{"compound": "orthorhombic SiC", "space_group": "Imm2", "system": "+2.25% isotropic strain within the (010) plane", "method": "DFT-r2SCAN", "elastic strain energy [meV/atom]": 16.31, "average in-plane normal stress (+ tensile, − compressive) [GPa]": 10.35}
{"compound": "rhombohedral GaAgPdBa", "space_group": "R3m", "method": "WC", "mean atomic volume [Å3/atom]": 24.5}